Simulation summary

Br loss from TiBr₃* to give TiBr₂* and Br* on Si-terminated C49-TiSi₂(021) (a axis shortest, b axis longest)
functional: harmonic transition-state theory on optB88-vdW//rev-vdW-DF2
remark: the same calculation in rev-vdW-DF2 missed its lab check on barriers; the surface itself rearranges
log10(k_1/s⁻¹), forward step, T = 200 °C: 6.9
log10(k_1/s⁻¹), forward step, T = 300 °C: 8.0
log10(k_1/s⁻¹), forward step, T = 400 °C: 8.7

H-passivated Si(100)-2×1 surface with H–Si–Si–H dimers, ordered monolayer of the alkyne C12H5F17 (Si-H* + R-C≡CH → Si-CH=CHR*, R = 1H,1H,2H,2H-perfluorodecyl), 2.26 molecules/nm², 2 per cell
functional: r2SCAN+rVV10 on rev-vdW-DF2 geometries
remark: this kind of calculation missed its lab check; such changes were mostly too negative
vacuum level shift ΔE_vac on coating, excluding band bending: 0.50 eV

gas-phase dissociative electron attachment e⁻ + GaMe2(SiMe3) → GaMe(SiMe3) + CH3⁻
functional: PBE0-D3(BJ)//ωB97X-D3(BJ)
remark: not checked against measurements
0 K thermochemical threshold energy: 3.08 eV

clean Ru(0001) surface, reaction Hf(NMe2)4 → C8H23HfN4* + H* (by C-H scission; Hf(NMe2)4 = tetrakis(dimethylamido)hafnium) at a full inhibitor layer of butanal (bound by butanal → C4H7O* + ½ H2; 3.8 per nm²), 1.57 nm² supercell, gas pressure 10 Pa
functional: transition-state theory on r2SCAN+rVV10
remark: not checked against measurements; with estimated vibrations
Arrhenius parameter E_a for the rate constant from the adsorbed state at 250 °C: 1.10 eV
log10 of the attempt frequency for reaction from the adsorbed state in s⁻¹ at 250 °C: 8.6
decadic logarithm of the rate coefficient in s⁻¹ for reaction out of the adsorbed state at 250 °C: -1.9
log10 of the reactive sticking probability at 250 °C: -14.8

trigonal Pt₂Al₃ (space group P3̄m1), off-center O on the Pt site
functional: PBEsol + defect scattering theory
remark: not checked against measurements
direction-averaged residual resistivity per atomic percent in the dilute limit: 25.9 μΩ cm per at.%

transition state for gas-phase oxidative addition of NH₃ to IrCl(CO)₃ to give IrH(NH₂)Cl(CO)₃, reaction path with spin multiplicity 1
functional: ωB97X-D3(BJ)
imaginary-mode wavenumber (magnitude): 1428 cm^-1
Hirshfeld charge of the first reactant fragment: 0.02 e

4H-SiC, Ir substituting for C (Ir_C), 4H structure, k site of the C sublattice, defect charge +1, phonon-carrier scattering excluded, isotropic average
functional: HSE06 (partly with r2SCAN force constants) + T-matrix and Boltzmann transport
remark: the same calculation in r2SCAN missed its lab check on dopants that give free carriers; the defect's scattering is probably a little low; rough, as it's largely extrapolated to long waves; from a small supercell, whose images affect the defect strongly
lattice thermal conductivity at room temperature for a defect concentration of 1 × 10²¹ cm⁻³: 32.1 W/mK

bare β-Si3N4(10-10), etch step HBr(g) → Br (on 1 Si) + H (on 1 N) (HBr splitting its H-Br bond, starting over Si and N), 1.32 nm² cell
functional: r2SCAN+rVV10
scissile Br–H bond length in the transition structure: 1.52 Å
TS imaginary frequency (lower bound): 541 cm^-1

ferroelectric LiTaO3 (space group R3c), Zr on Ta's site
functional: DFT (r2SCAN)
zirconium Bader net charge at a total defect charge of +3: 2.65 e
zirconium Bader net charge at a total defect charge of -1: 2.69 e

gaseous CClBr2, name: dibromochloromethyl radical
functional: binary-encounter-Bethe (BEB) theory on Hartree-Fock orbitals with an ωB97M-V threshold
remark: not checked against measurements
maximum total electron-impact ionization cross section: 12.3 Å²
electron energy at the ionization cross section maximum: 67 eV

gas-phase reaction MoO2Br2 → MoO2Br + Br
functional: ωB97M-V//PBE0-D3(BJ)
bond dissociation energy at 298 K (as an enthalpy): 329.2 kJ/mol
reaction Gibbs energy, Δ_rG, at T = 298 K and p = 1 bar: 285 kJ/mol
reaction Gibbs energy, Δ_rG, at T = 500 K and p = 1 bar: 255 kJ/mol
reaction Gibbs energy, Δ_rG, at T = 700 K and p = 1 bar: 225 kJ/mol

cubic CoSi₂ (space group Fm3̄m), random distribution of cobalt vacancies, 5.8 defects per 100 lattice sites, i.e. 17% of the Co sublattice
functional: DFT (PBEsol)
mass density: 4.74 g/cm^3
ΔV/V_0 vs. the defect-free crystal with equal site count (uncertainty ≥ 0.5 percentage points): -2.2 %

amorphous In-Ga oxide (In:Ga = 1:1), O atom (bonded to 2 In and 1 Ga; 2.66 Å from the defect) at an O vacancy holding two H (charge +2; as one H on metal and a hydroxyl; the missing O was bonded to 1 In and 2 Ga; nearest metals In at 2.0 Å, Ga at 2.2 Å, Ga at 2.2 Å, Ga at 3.2 Å and In at 3.3 Å)
functional: HSE06 on r2SCAN geometries
remark: such values missed their lab check; a learned potential made the glass; the structure isn't a minimum in HSE06
oxygen-17 quadrupolar coupling C_Q: 5.63 MHz

amorphous Ta₂O₅ surface bearing 4.7 OH groups per nm², reaction [C2H5O]* + Hf(NMe2)4 → NMe2* + [C2H5O]Hf(NMe2)3 (Hf(NMe2)4 = tetrakis(dimethylamido)hafnium) at a full inhibitor layer of ethanol (bound by EtOH + OH* → C2H5O* + H2O; 4.7 per nm²), less one molecule per cell,, 1.27 nm² periodic slab model
functional: r2SCAN+rVV10
remark: not checked against measurements; in the adsorbed product the ligand only bridges to the surface; one patch of a glass that a learned potential made; the slab has a lower form
ΔE_r for forming the adsorbed products from the non-interacting reactants: -1.86 eV

cubic TiN (space group Fm3̄m), unsupported (100) film with a thickness of 1.48 nm, made, number of atomic layers N = 7
functional: DFT (r2SCAN)
remark: not checked against measurements
formation energy per atom relative to the parent bulk crystal at 0 K: 0.120 eV/atom
excess energy per unit nominal surface area at 0 K: 1.51 J/m²

(101̄1)[12̄10] symmetric tilt grain boundary in hcp Re
functional: DFT (r2SCAN)
remark: not checked against measurements
ideal fracture energy referenced to plain, relaxed crystal surfaces: 6.81 J/m²
bulk work of separation W_sep for the same planes as the GB: 7.16 J/m²